At the r2SCAN+rVV10 level, the AbbA CbbC-stacked GaSe-type In2SeTe bilayer, upper layer Te-In-In-Se and lower layer Se-In-In-Te from the bottom (sites lettered from the bottom, anions in capitals) (remark: not checked against measurements) shows a VB maximum position w.r.t. the vacuum above the slab (at 0.19 of the Γ→K segment) of -5.761 eV, a layer-projected weight of the valence band maximum (VBM) on layer 1 from the bottom of 50 %, a layer-projected weight of the valence band maximum (VBM) on layer 2 from the bottom of 50 %, a Γ-point CB edge position vs. top vacuum level of -4.472 eV, a share of the CBM partial charge density in layer 1 from the bottom of 50 % and a share of the CBM partial charge density in layer 2 from the bottom of 50 %. According to DFT-LDA, AbC/BcA-stacked SnSSe over SnSe2 (Se, Sn and S planes from the bottom up) (sites lettered from the bottom, anions in capitals, strained to a common lattice) (remark: not checked against measurements) has an absolute VBM position (referenced to the vacuum above) of -6.296 eV and a conduction band minimum relative to the top vacuum level of -5.950 eV. At the HSE06 on r2SCAN+rVV10 geometries level, a H-MoTe2 monolayer on a polar monolayer of CuBiP2S6 (√3×√3 on 1×1 cells, rotated by 30°, the polar layer strained to fit, the polar layer's dipole towards H-MoTe2, which lies on its side with the Cu) (remark: not checked against measurements) shows a valence band top relative to E_vac on the upper side, at the folded-zone Γ point of the supercell of -5.225 eV, a layer-projected weight of the valence band maximum (VBM) on layer 1 from the bottom of 0.00 %, a layer-projected weight of the valence band maximum (VBM) on layer 2 from the bottom of 100 %, a conduction band edge position at the folded-zone centre, referred to the vacuum above the upper surface of -3.686 eV, a share of the CBM partial charge density in layer 1 from the bottom of 0.00 % and a share of the CBM partial charge density in layer 2 from the bottom of 100 %. According to optB86b-vdW, a bilayer of α-In2Se3-type Al2Se3 (fourfold side down) in AbBcA BcCaB stacking (sites lettered from the bottom, anions in capitals) (remark: not checked against measurements; rough, as the gap is nearly or fully closed) has an absolute VBM position (referenced to the vacuum above) of -6.591 eV and a conduction band minimum relative to the top vacuum level of -6.501 eV. At the DFT-LDA level, Al2Se2Te quintuple layer of α-In2Se3 type (Te-Al-Se-Al-Se from the top) (relaxed from a polar start, fourfold metal below and sixfold above) (remark: not checked against measurements) shows an absolute VBM position (referenced to the vacuum above) of -5.250 eV and a conduction band minimum relative to the top vacuum level of -5.060 eV. At the DFT (r2SCAN) level, a CuInP2S6-type monolayer of AgInP2Se6 (relaxed from a polar start, dipole pointing down) (remark: not checked against measurements; it has no polar well) shows an absolute VBM position (referenced to the vacuum above) of -5.631 eV and a conduction band minimum relative to the top vacuum level of -4.339 eV. According to rev-vdW-DF2, a 6-layer stack of BN in Ab Bc Ca Bc Ca Bc stacking (sites lettered from the bottom, anions in capitals) (remark: not checked against measurements) has an absolute VBM position (referenced to the vacuum above) of -5.897 eV and a conduction band minimum relative to the top vacuum level of -1.770 eV. At the optB86b-vdW level, monolayer boron phosphide on a polar monolayer of α-In2Se3-type Ga2S3 (2×2 on √3×√3 cells, rotated by 30°, the polar layer strained to fit, the polar layer's dipole away from boron phosphide, which lies on its sixfold side) (remark: not checked against measurements; rough, as the gap is nearly or fully closed) shows an absolute VBM position (referenced to the vacuum above) of -5.334 eV and a conduction band minimum relative to the top vacuum level of -5.310 eV. At the HSE06 on r2SCAN+rVV10 geometries level, a bilayer of GaSe-type Ga2SSe (Se-Ga-Ga-S from the bottom) on GaS in AbbA CaaC stacking (sites lettered from the bottom, anions in capitals, strained to a common lattice) (remark: not checked against measurements) shows a VB maximum position w.r.t. the vacuum above the slab (at 0.17 of the Γ→K segment) of -6.506 eV, a layer-projected weight of the valence band maximum (VBM) on layer 1 from the bottom of 38 %, a layer-projected weight of the valence band maximum (VBM) on layer 2 from the bottom of 62 %, a CBM at M vs. vacuum (top surface) of -3.839 eV, a share of the CBM partial charge density in layer 1 from the bottom of 88 % and a share of the CBM partial charge density in layer 2 from the bottom of 12 %. At the r2SCAN+rVV10 level, SnSSe/HfSe2 heterobilayer (top/bottom) in AbC/AcB stacking, upper layer Se-Sn-S bottom to top (sites lettered from the bottom, anions in capitals, strained to a common lattice) (remark: not checked against measurements) shows an energy of the valence band top at the Gamma point measured from the vacuum level above of -6.162 eV, a layer-projected weight of the valence band maximum (VBM) on layer 1 from the bottom of 99 %, a layer-projected weight of the valence band maximum (VBM) on layer 2 from the bottom of 1 %, a CBM at M vs. vacuum (top surface) of -5.399 eV, a share of the CBM partial charge density in layer 1 from the bottom of 3 % and a share of the CBM partial charge density in layer 2 from the bottom of 97 %. According to optB86b-vdW, AP-AlSe/HfSe2 with GaSe-type AlSe above HfSe2, AbC BaaB stacking (sites lettered from the bottom, anions in capitals, strained to a common lattice) (remark: not checked against measurements) has an absolute VBM position (referenced to the vacuum above) of -5.648 eV and a conduction band minimum relative to the top vacuum level of -5.133 eV. According to rev-vdW-DF2, an antiparallel bilayer of H-WTe2 on SnS2 in AbC BaB stacking (sites lettered from the bottom, anions in capitals, strained to a common lattice) (remark: not checked against measurements; rough, as the gap is nearly or fully closed) has an absolute VBM position (referenced to the vacuum above) of -4.981 eV and a conduction band minimum relative to the top vacuum level of -5.003 eV. According to HSE06 on r2SCAN+rVV10 geometries, an α-In2Se3-type monolayer of Ga2S2Se (S-Ga-Se-Ga-S from the bottom) (relaxed from a polar start, fourfold metal below and sixfold above) (remark: not checked against measurements) has a valence band maximum at 0.16 of the way from Γ to M relative to the upper vacuum level of -6.799 eV and a Γ-point CB edge position vs. top vacuum level of -4.944 eV. At the rev-vdW-DF2 with spin-orbit coupling level, a bilayer of α-In2Se3-type In2Te3 (fourfold side down) on α-In2Se3-type In2Te3 (fourfold side up) in AcBbA CbBaC stacking (sites lettered from the bottom, anions in capitals) (remark: not checked against measurements) shows an energy of the valence band top at the Gamma point measured from the vacuum level above of -5.463 eV, a layer-projected weight of the valence band maximum (VBM) on layer 1 from the bottom of 50 %, a layer-projected weight of the valence band maximum (VBM) on layer 2 from the bottom of 50 %, a Γ-point CB edge position vs. top vacuum level of -5.198 eV, a share of the CBM partial charge density in layer 1 from the bottom of 50 % and a share of the CBM partial charge density in layer 2 from the bottom of 50 %. At the rev-vdW-DF2 level, monolayer SnS2 on a polar monolayer of CuGaP2Se6 (√3×√3 on 1×1 cells, rotated by 30°, the polar layer strained to fit, the polar layer's dipole towards SnS2, which lies on its side with the Cu) (remark: not checked against measurements) shows an absolute VBM position (referenced to the vacuum above) of -5.858 eV and a conduction band minimum relative to the top vacuum level of -5.409 eV.